First-principles data

Rh4PdIn5 (P4/mmm) / r²SCAN / field gradient Vzz (Pd) 1.44 ×10²¹ V/m² / field gradient's asymmetry (Pd) 0.00 / quadrupole coupling size (Pd) 23.0 MHz / highest NQR line (Pd) 6.90 MHz